Crystal & Space group & Case & Theory & Result \\
\hline
KLiHI & P4mm & +3% biaxial strain in the (100) plane & PBE+D3(BJ) & computed electronic band gap 3.71 eV \\
RbWO$_3$ & Pm$\bar{3}$m, #221 & - & r2SCAN+D3(BJ) & volume per atom 12.4 Å³ per atom \\
HfZrSi2O8 & I-4m2 & -3% biaxial strain in the (001) plane & LDA & volume per atom 10.2 Å³ per atom \\
Ni$_7$AuIn$_4$ & P$\bar{6}$m2, #187 & - & GGA-PBE & density of states N(E) averaged over approximately E$_F$ ± 0.4 eV 0.690 states/eV per atom \\